diamond cubic Si [Fd-3m, #227], iron-aluminum pair (Fe_i–Al_Si), charge 0, spin 3/2, about Cs symmetry, nucleus: Fe with 9 Si at 2.45 to 2.80 Å and 1 Al at 2.46 Å, part of the defect and with the most spin
functional: r2SCAN on HSE06 geometries
net spin on the atom (in its Voronoi cell): 2.596 electrons